Formula, Symmetry, Theory, Remark, Energy of mixing from VAu3 and NbAu3 in the Pm-3m structure [meV/atom]
Nb2VAu9, P-3m1, HSEsol, doubtful: the cell and its end members may not have kept one structure, -63.63